{"compound": "Mg2NiCu", "space_group": "Fm-3m", "method": "HSE12s", "C44 [GPa]": 57.67, "Voigt-Reuss-Hill Poisson ratio ν_VRH": 0.301}
{"compound": "Zr3IrCoNiAl3", "space_group": "P-6", "system": "+2.4% (0001) biaxial strain", "method": "r2SCAN", "mean atomic volume [Å³/atom]": 16.4}
{"compound": "Al5Ga3P4As4", "space_group": "Cm", "method": "HSE06", "mean atomic volume [Å³/atom]": 22.2}
{"compound": "Cu4ZnCdSn2S8", "space_group": "C2", "system": "+1% biaxial strain in the (001) plane", "method": "PBEsol", "total energy per atom referenced to zero strain [meV/atom]": 1.427, "average in-plane stress (σxx + σyy)/2 (tensile > 0) [GPa]": 1.221}
{"compound": "In5GaAs2Sb4", "space_group": "Cm", "system": "-0.5% (010) biaxial strain", "method": "optPBE-vdW", "mean atomic volume [Å³/atom]": 33.3}
{"compound": "AlIn3Ga4As6Sb2", "space_group": "Pm", "method": "HSE06", "calculated electronic band gap [eV]": 0.28}
{"compound": "cubic potassium hexafluoroaluminate", "system": "Immm starting geometry", "method": "PET-MAD-S 1.6+D3(BJ) (machine-learned potential)", "relative energy vs. the Fm-3m polymorph [meV/atom]": 0.00}
{"compound": "Pt5Au", "space_group": "P-62m", "system": "using the Pt5Cu cell parameters", "method": "SevenNet-l3i5 (machine-learned potential)", "G_Hill [GPa]": 66.25, "Young's modulus (Voigt–Reuss–Hill average) [GPa]": 184.6, "C11 [GPa]": 401.4, "C12 [GPa]": 272.2, "C13 [GPa]": 212.6, "C33 [GPa]": 402.4}
{"compound": "CdIn2GeP4", "space_group": "I-42m", "method": "r2SCAN", "formation energy per atom [eV atom⁻¹]": -0.26}
{"compound": "tau-MnAl", "space_group": "P4/mmm", "method": "r²SCAN-L", "net magnetic moment μ [Bohr magnetons per atom]": 1.20}
{"compound": "LiZnInSe3", "space_group": "Cm", "method": "PBEsol", "G_Hill [GPa]": 16.85, "Young's modulus (Voigt–Reuss–Hill average) [GPa]": 44.45, "Voigt-Reuss-Hill Poisson ratio ν_VRH": 0.319, "longitudinal wave velocity of the polycrystalline aggregate [km/s]": 3.644, "transverse wave speed cT in a polycrystalline solid [km/s]": 1.879}
{"compound": "β-RbCrCl3", "method": "HSE06", "net magnetic moment μ [Bohr magnetons per atom]": 0.80}
{"compound": "arsenic", "space_group": "R-3m", "method": "SG4", "electron effective mass m* [mₑ]": 0.41}
{"compound": "Mg6SnSiO2", "space_group": "P4/mmm", "method": "SevenNet-l3i5 (machine-learned potential)", "lowest ω_opt(Γ) (< 0 if imaginary) [cm⁻¹]": 86.88}
{"compound": "La2LuSn2", "space_group": "Immm", "method": "PBEsol", "DOS within ~0.2 eV of EF [states/eV per atom]": 0.929, "G_Hill [GPa]": 33.21, "Young's modulus (Voigt–Reuss–Hill average) [GPa]": 83.65, "Voigt-Reuss-Hill Poisson ratio ν_VRH": 0.260, "longitudinal wave velocity of the polycrystalline aggregate [km/s]": 3.678, "transverse wave speed cT in a polycrystalline solid [km/s]": 2.096}
{"compound": "mercuric selenide", "space_group": "P3_221", "method": "DD-r²SCANH", "calculated smallest direct gap [eV]": 2.146, "experiment": "HgSe (F-43m): band gap = 0.0 eV (zero-gap material)"}
{"compound": "Mg2HgZnS4", "space_group": "I-42m", "system": "+2.25% shear strain between [100] and [001]", "method": "vdW-DF-cx", "electron effective mass m* [mₑ]": 0.19}
{"compound": "Co4CuSe8", "space_group": "F-43m", "system": "-1% (111) biaxial strain", "method": "r2SCAN", "calculated electronic band gap [eV]": 0.00}
{"compound": "Sn4ZnTe5", "space_group": "I4/mmm", "method": "r2SCAN", "mean atomic volume [Å³/atom]": 30.8}
{"compound": "Cu3AsSe4", "space_group": "Pmm2", "method": "PBEsol", "mean atomic volume [Å³/atom]": 21.2}
{"compound": "Nb5Se2", "space_group": "I4/mmm", "method": "rVV10", "lowest ω_opt(Γ) (< 0 if imaginary) [cm⁻¹]": 24.09}
{"compound": "Pb3P2Se6", "space_group": "P-3", "system": "-1% uniaxial strain along [1-100]", "method": "HSE06", "calculated electronic band gap [eV]": 1.29}
{"compound": "V2Se3", "space_group": "R-3c", "method": "LAK", "remark": "not the ground state; doubtful", "DOS within ~0.2 eV of EF [states/eV per atom]": 0.839}
{"compound": "Y3Co2In3", "space_group": "P-62m", "method": "HSE06", "formation energy per atom [eV atom⁻¹]": -0.23}